First-principles data

## low-density a-InGaZnO₄ model with ρ = 4.75 g·cm⁻³, Ga atom (bonded to 5 O; to 4 O without the defect; 3.92 Å from the defect) at an O vacancy holding two H (charge 0; as two H on metals; the missing O was bonded to 2 In and 1 Ga; nearest metals Ga at 1.7 Å, In at 2.0 Å, In at 2.4 Å, Ga at 3.3 Å and Zn at 3.8 Å)
r²SCAN results
remark: such values missed their lab check; a learned potential made the glass
quadrupole coupling C_Q of ⁷¹Ga: 10.0 MHz
field-gradient asymmetry η: 0.80